solid Fe(C5H4tBu)(P5), molecular crystal, space group Pnma, Z = 12 by r²SCAN-D4//rev-vdW-DF2 (remark: the same calculation in rev-vdW-DF2 missed its lab check on differences between like compounds) -> static-lattice sublimation energy 103.0 kJ/mol, Δ_subH at 298 K (approximated by static Δ_subE − 2RT) 98.0 kJ/mol, D4 dispersion correction to the static sublimation energy 69.8 kJ/mol
OOH adsorbed on Mo(110) precovered with 3.6 PF3 per nm², 1.12 nm² cell by rev-vdW-DF2 (remark: only a state on top of the layer, and a chemisorbed one may have been missed) -> net Bader charge of the adsorbate 0.00 e, work function change upon adsorption, ΔΦ 0.38 eV, highest harmonic vibrational frequency of the adsorbate 3398 cm-1
gallium zinc oxide (amorphous, 5 Ga per 1 Zn), O atom (bonded to 3 Ga at 1.87 to 1.98 Å), pristine structure from quench run 6 by r2SCAN (remark: such values missed their lab check; a learned potential made the glass) -> nuclear quadrupole coupling constant C_Q of ¹⁷O 4.38 MHz, η_Q 0.82
Si(110), with one F on each top Si atom, etch step Cl2(g) → Cl (on a further Si and its neighbour Si) + Cl (on the site's own Si), with the surface's Si-Si parted (the first reaction of Cl2 near the Si-Si chain bond of (*Si)(*SiF)2SiF), 1.25 nm² cell by HSE06-D3(BJ)//r²SCAN+rVV10 (remark: its k-points omit Γ, so the gap may be too wide) -> calculated E_g of the thin slab before reaction, surface states included 2.43 eV, highest occupied orbital energy of the initial slab on the absolute vacuum scale -7.36 eV, position of the slab's lowest empty level prior to reaction, with the vacuum level set to zero -4.93 eV, calculated E_g of the thin slab at the TS, surface states included 1.60 eV, calculated gap between the highest occupied and lowest unoccupied levels of the thin slab with adsorbed products, including surface states 2.24 eV
otherwise adsorbate-free AlAs(110) surface, reaction H2(g) + CH3* → H* + CH4(g) (exchange with a surface group; the molecule's H atom bonds to the surface group's C atom, and the rest of the molecule stays on the surface) at a surface Al atom, neighbouring As atom carrying H, lateral cell area 1.36 nm² by ωB97M-V//r²SCAN+rVV10 (remark: not checked against measurements) -> reactant adsorption energy (negative if bound) -0.16 eV, energy of the separated products relative to the separated reactants 0.17 eV, energy of reaction from isolated reactants to adsorbed products, before any product desorbs -0.15 eV, E_des of the gaseous product 0.32 eV
bare Cu(110), ordered monolayer of the amine C4H11N (R-NH2 → RNH2*, R = butyl) by rev-vdW-DF2 (remark: not checked against measurements; a thicker slab binds a little more weakly; a small difference, which magnifies errors) -> differential reaction energy per molecule from 3.72 to 4.46 molecules/nm² (negative = favorable) -0.6 eV, differential reaction energy per molecule from 4.46 to 5.58 molecules/nm² (negative = favorable) -0.8 eV
monoclinic HfO2 (P21/c), Sc on Hf's site next to Si on Hf's site, charge -2, spin 1/2, about C1 symmetry, nucleus: Sc with 7 O at 2.05 to 2.31 Å, part of the defect, 2.88 Å from the atom with the most spin by PBEsol on HSE06 geometries (remark: transition-metal guests' couplings missed their lab check) -> Fermi contact hyperfine coupling of ⁴⁵Sc 7.90 MHz, anisotropic hyperfine constant b of ⁴⁵Sc (A∥ = a + 2b) 0.86 MHz
HCHO* → CH2* + O* on Ir(111) precovered with 2.9 PF3/nm², simulation cell of 1.03 nm² in the surface plane by harmonic transition-state theory on RPBE//rev-vdW-DF2 -> lg(k_fwd/s⁻¹) at 200 °C 2.2, lg(k_fwd/s⁻¹) at 300 °C 4.2, lg(k_fwd/s⁻¹) at 400 °C 5.5
SiBrI2/MoSi2(110) (tetragonal phase, Mo/Si-terminated) by RPBE//rev-vdW-DF2 (remark: the same calculation in rev-vdW-DF2 missed its lab check; some starts fell apart, so it may be short-lived) -> E_f (vs. HBr(g), SiH4(g), HI(g), H2(g)) -3.38 eV
gallium zinc oxide (amorphous, 2 Ga per 1 Zn), Ga atom (neighbours O at 1.81, 1.83, 1.89 and 1.92 Å; nearest metal Ga at 2.72 Å; 3.09 Å from the defect) at interstitial H (charge +1; as a hydroxyl; nearest metals Zn at 2.3 Å, Ga at 2.4 Å, Zn at 2.8 Å, Ga at 3.0 Å and Ga at 3.1 Å) by LAK ΔSCF on r²SCAN geometries (remark: not checked against measurements; a learned potential made the glass; without the cell's charged background, about 0.2 eV higher per unit of positive charge) -> Ga 2p chemical shift in binding energy, referenced to the average of all Ga sites in the defect-free film 0.75 eV
bare anatase TiO2(101), surface O atom (bonded to 2 Ti, and to C of the adsorbate; 0.2 Å above the adsorbate-free surface's top heavy atom) beside intact adsorbed hexafluoroacetylacetone (enol), coverage 0.86 per nm² by r²SCAN+rVV10 (remark: at best metastable, as a reacted form is lower) -> d_min(O–Ti) 2.01 Å, length of the longest oxygen–titanium bond 2.12 Å, bond length between surface O and adsorbate C 1.42 Å
cubic diamond (C), W on a lattice site, total magnetic moment 0 μB for q = +2 and 1 μB for q = +1 by HSE06 (remark: such values missed their lab check) -> ΔE_rel at q = +2, initial geometry q = +1 0.91 eV, dimensionless Huang–Rhys coupling constant S for the defect relaxing in charge state +2 from its charge +1 geometry 29, effective mode energy in charge state +2, one-dimensional +2/+1 configuration coordinate 31 meV, ΔE_rel at q = +1, initial geometry q = +2 0.86 eV, dimensionless Huang–Rhys coupling constant S for the defect relaxing in charge state +1 from its charge +2 geometry 39, effective mode energy in charge state +1, one-dimensional +2/+1 configuration coordinate 22 meV
indium gallium oxide (amorphous, 2 In per 1 Ga), O atom (bonded to 1 In and 3 Ga; 3.66 Å from the defect) at interstitial H (charge -1; as a hydroxyl; nearest metals Ga at 2.3 Å, In at 2.4 Å, In at 2.5 Å, In at 2.7 Å and In at 2.8 Å) by r2SCAN (remark: such values missed their lab check; a learned potential made the glass; it may ionize in a larger cell; metals trap two of the electrons, and in HSE06 such forms are almost never as stable as charge +1) -> nuclear quadrupole coupling constant C_Q of ¹⁷O -1.61 MHz, η_Q 0.46
HfZrO4 (Pc), Y on Hf's site, polar orthorhombic phase, Hf and Zr in alternate (001) planes, charge +1, spin 1, about C1 symmetry, nucleus: O with 1 Hf at 2.01 Å, 1 Zr at 2.13 Å and 1 Y at 2.40 Å, 2.36 Å from the atom with the most spin by PBEsol on HSE06 geometries (remark: a lower, rearranged state exists; the defect's images may have set the spin's place) -> ¹⁷O isotropic hyperfine coupling constant -11.1 MHz, anisotropic ¹⁷O hyperfine coupling constant b (A∥ = a + 2b) -23.2 MHz, ¹⁷O nuclear quadrupole coupling e²Qq/h -4.54 MHz, spin density integrated over the atom's Voronoi cell 0.312 electrons
gaseous FeF2, name: iron difluoride by binary-encounter-Bethe (BEB) theory on G0W0 levels//ωB97X-D3(BJ) (remark: not checked against measurements) -> total ionization cross section at an incident electron energy of 12 eV 0.0190 Å², total ionization cross section at an incident electron energy of 15 eV 0.239 Å², total ionization cross section at an incident electron energy of 20 eV 1.32 Å², total ionization cross section at an incident electron energy of 30 eV 3.04 Å², total ionization cross section at an incident electron energy of 50 eV 4.81 Å², total ionization cross section at an incident electron energy of 70 eV 5.57 Å²
low-cristobalite SiO2 (101) facet carrying trimethylsilyloxy groups at 2.4/nm² and OH at 2.4/nm², Mo atom (bonded to 5 Cl, and to O of the surface) of intact adsorbed MoCl5, surface coverage 0.61 nm⁻² by HSE06 ΔSCF on r²SCAN+rVV10 geometries (remark: not checked against measurements; one of several forms of this termination; less sure, as electrons probably drifted into a level that the hole pulls down; about the mean of a spin-split line; functionals disagree widely; less sure for a transition metal in a compound) -> Mo 3d5/2 binding energy shift referenced to Mo bonded to 6 C in gaseous molybdenum hexacarbonyl 3.20 eV
clean CoO(100), reaction CoCl2(py)* + pyridine(g) → CoCl2(py)2* (py = pyridine) at a top Co atom (originally bonded to 5 O), lateral cell area of 1.42 nm² by HSE06-D3(BJ)//r²SCAN+rVV10 (remark: not checked against measurements; a state may be metastable) -> reaction energy ΔE for taking up the ligand -0.65 eV
Y-doped wurtzite AlN with Y on 8.33% of cation sites, (0001) film, ε_xx = ε_yy = -2%, single SQS cell (Al44Y4N48), lowest unconstrained switching pathway found, 48 f.u. switched by HSE06 on r²SCAN+rVV10 geometries -> calculated electronic band gap (at the transition state) 4.54 eV
amorphous In-Ga-Zn-O (In:Ga:Zn = 2:1:1), O atom (neighbours Zn at 1.94 Å (which has 4 O), In at 2.06 Å (2 O), In at 2.10 Å (6 O); 3.34 Å from the defect) at an O vacancy holding one H (charge 0; as H on metal; the missing O was bonded to 1 In, 1 Ga and 1 Zn; nearest metals Ga at 1.7 Å, Zn at 1.9 Å, In at 2.5 Å, In at 3.7 Å and In at 3.9 Å) by HSE06 on r²SCAN geometries (remark: a learned potential made the glass; it may ionize in a larger cell; this form is never the stable one in HSE06) -> integrated s spin density within the atom's PAW sphere 0.007 electrons, p-electron spin moment of the atom within its PAW sphere 0.057 electrons
β-Si3N4(0001) surface with 6.0 F atoms and 6.0 NH groups per nm², etch step (*N)SiF3 + COF2(g) → *N(COF) + SiF4(g) (COF2 breaking the last Si-N back bond; once the site has reacted with 2 HF), periodic slab with a lateral area of 1.50 nm² by HSE06-D3(BJ)//r²SCAN+rVV10 (remark: r2SCAN+rVV10 missed its lab check on barriers) -> energy barrier from the adsorbed reactants to the transition state 2.87 eV, energy of the transition state with respect to the infinitely separated reactants 2.54 eV, backward barrier from the surface-bound products 3.60 eV, overall reaction barrier, taken as the greatest climb from any state to a later one on the energy profile including desorption 2.87 eV
amorphous In-Ga-Zn-O (In:Ga:Zn = 1:3:2), O atom (neighbours Ga at 1.83 Å (which has 4 O), Zn at 1.97 Å (4 O), In at 2.20 Å (6 O)), non-defective cell, melt-quench realization 8, spectrum broadened by 1 eV, photon energies calibrated using the experimental ZnO peak by r²SCAN with a full core hole (remark: not checked against measurements; a learned potential made the glass) -> peak absorption cross section at the oxygen K edge (1st peak out of 3) 1.04 Mb, σ_peak (O K-edge, 2nd of 3 peaks) 0.79 Mb, oxygen K-edge X-ray absorption cross section at peak 3 of 3 0.48 Mb
Al3InP4 (No. 215), Ir substitutional on Al, alloy with ordered site occupancies, growth conditions best suited to forming the defect, μ_Ir − μ_Ir(elemental) = -1.21 eV, μ_Al − μ_Al(elemental) = -0.86 eV by r²SCAN with HSE06 band edges (remark: not checked against measurements) -> energy of formation for net charge +3 with the electron chemical potential at the VBM 2.20 eV, energy of formation for net charge +2 with the electron chemical potential at the VBM 1.60 eV, energy of formation for net charge +1 with the electron chemical potential at the VBM 1.98 eV, energy of formation for net charge 0 with the electron chemical potential at the VBM 2.93 eV, energy of formation for net charge -1 with the electron chemical potential at the VBM 4.60 eV, energy of formation for net charge -2 with the electron chemical potential at the VBM 6.82 eV
the reactant complex of the gas-phase protolysis Nb(CH3O)5 + HCl → Nb(CH3O)4Cl + CH3OH, singlet by ωB97X-D3(BJ) -> interatomic distance R(Nb-O) for the bond cleaved during the reaction 1.96 Å, Mayer bond order for the niobium–oxygen bond that undergoes cleavage in the reaction 0.73, interatomic distance R(H-Cl) for the bond cleaved during the reaction 1.32 Å, Mayer bond order for the hydrogen–chlorine bond that undergoes cleavage in the reaction 0.89, Nb–Cl separation for the bond created by the reaction 4.06 Å, bond order (Mayer) of the Nb–Cl bond formed on going from reactants to products 0.05
monoclinic (P21/c) Hf0.5Zr0.5O2 with Y on 12.5% of the cation sites and Mo on 6.25% of the cation sites, stress-free, one quasi-random Hf13Zr13Y4Mo2O64 cell by r2SCAN -> tr(ε^S)/3 (static, relative) 20.6, lowest principal static dielectric constant at constant strain 16.2, intermediate principal value of the clamped static dielectric tensor 21.8, largest principal static dielectric constant at fixed strain 23.9